Compound	Space group	System	Method	Remark	Result	experimental value
CuNiRh	P3m1, no. 156	on the lattice of CoNiCu	PBEsol	-	N(E) within ~0.2 eV of E_F 1.128 states/eV per atom; average v_F 3.050 10⁵ m/s; spin polarisation in the vicinity of the Fermi level -14.35 %; highest spin magnetic moment among all atomic sites 0.581 Bohr magnetons	-
MoTi4N5	R-3m, no. 166	-	PBEsol	-	N(E) within ~0.2 eV of E_F 0.420 states/eV per atom	-
FeCo	Cmmm, no. 65	+1.5% uniaxial strain along [001]	rSCAN	-	N(E) within ~0.2 eV of E_F 0.514 states/eV per atom; average v_F 5.544 10⁵ m/s; spin polarisation in the vicinity of the Fermi level -48.55 %; highest spin magnetic moment among all atomic sites 2.781 Bohr magnetons	unstrained FeCo (Pm-3m): ordered moment = 2.9 μB (for Fe)
Fe3Co	Imm2	-	LDA	doubtful	N(E) within ~0.2 eV of E_F 1.392 states/eV per atom; average v_F 2.758 10⁵ m/s	-
NiPtTi2Si4	Pm, no. 6	+1% biaxial strain in the (010) plane, other dimensions held	PBE	-	N(E) within ~0.2 eV of E_F 0.616 states/eV per atom; E_strain 3.325 meV/atom; direction-averaged in-plane stress σ_ip (positive for tension) 3.751 GPa	-
TiVSi2	Cmmm, no. 65	on the lattice of HfTiSi2	PW91	-	N(E) within ~0.2 eV of E_F 0.872 states/eV per atom	-
TiTaRuAl	P4mm	-	PBEsol	-	N(E) within ~0.2 eV of E_F 1.115 states/eV per atom; average v_F 2.501 10⁵ m/s; arithmetic mean of the Voigt and Reuss shear moduli 67.18 GPa; Hill-averaged Young's modulus 176.8 GPa; elastic constant C11 318.4 GPa; elastic constant C12 93.19 GPa	-
NbWS3Se	P3m1, no. 156	on the lattice of WVS3Se	rVV10	-	N(E) within ~0.2 eV of E_F 0.492 states/eV per atom	-